Calculated properties

additional B atom in a-Ti$_{42}$Si$_8$N$_{50}$, mean over cells, without zero-point energy / PBEsol on rescaled r2SCAN geometries (remark: not checked against measurements; a most stable site has a host atom moved to another place, and a lower one may have been missed; the glass itself settled at a site, which makes this unsure; a cell of the glass isn't fully settled; a learned potential made the glass) / dissolution energy at the most stable site, per atom, with α-rhombohedral B as reference: -1.04 eV